We ran LDA on ordered InSb0.5As0.5 (P-4m2, No. 115) (remark: doubtful: it includes the strain energy of another functional's geometry) and found that its energy of mixing ΔE_mix (reference states: InSb and InAs, both in space group F-43m) is 21.32 meV per atom. When ordered InSb0.25As0.75 (P-43m, No. 215) is calculated with HSEsol (remark: doubtful: it includes the strain energy of another functional's geometry), the energy of mixing ΔE_mix (reference states: InSb and InAs, both in space group F-43m) is 15.50 meV per atom. We ran PBE+D3(BJ) on ordered InSb0.75As0.25 (P-43m, No. 215) and found that its energy of mixing ΔE_mix (reference states: InSb and InAs, both in space group F-43m) is 15.28 meV per atom.